GaN(0001) after 1.0 HCl per nm² adsorb on a surface having three Ga–NH2 and one Ga–NH3 per four top-layer Ga atoms, 1.05 nm² cell; r²SCAN+rVV10 (remark: a rebuilt layer, which a real surface needn't reach; the polar slab has an unscreened field); mean Bader charge (added H bonded to 1 N): 0.36 e; mean H-N bond length (added H bonded to 1 N): 1.018 Å